Calculated properties

## α-cristobalite SiO2(101) with 4.9 Si-H sites per nm², surface Si atom (bonded to 3 O, and to O of the adsorbate; 0.5 Å below the adsorbate-free surface's top heavy atom) beside reacted acetic acid (turned into C2H5O2 (with H from the slab, on Si)), coverage 0.61 × 10¹⁴ cm⁻²
PBEsol ΔSCF on r2SCAN+rVV10 geometries results
remark: its lab check passed, but had no case like this; other products may be lower
Si 2p3/2 binding energy (referenced to the vacuum level of the adsorbate-free surface, calibrated to one measured line): 107.94 eV
Si 2p3/2 chemical shift referenced to the substrate's own Si 2p3/2 line: -0.19 eV

## fluorinated monoclinic HfO2(-111) surface (18.3 F/nm²), F atom (bonded to Si, and to Hf of the surface) of intact adsorbed SiF4, coverage 0.76 × 10¹⁴ cm⁻²
r2SCAN ΔSCF on r2SCAN+rVV10 geometries results
remark: its lab check passed, but had no case like this; the surface is metastable, as it has a lower form
F 1s binding energy (referenced to the vacuum level of the adsorbate-free surface, calibrated to one measured line): 694.37 eV

## Si(100)-(2×1), with one OH and one H on each dimer, and every OH on the same side of the row, O atom (in a molecule with no bond to the surface; bonded to H and S; donating an H bond to O) of intact adsorbed MeSO3H, coverage 0.85 per nm²
r2SCAN ΔSCF on r2SCAN+rVV10 geometries results
remark: not checked against measurements; the surface is metastable, as it has a lower form; at best metastable, as a reacted form is lower
core-level O 1s binding-energy shift (relative to O bonded to H and S in gaseous MeSO3H): -2.12 eV
initial-state part of the O 1s shift (relative to O bonded to H and S in gaseous MeSO3H): -0.50 eV
final-state (screening) part of the O 1s shift (relative to O bonded to H and S in gaseous MeSO3H): -1.62 eV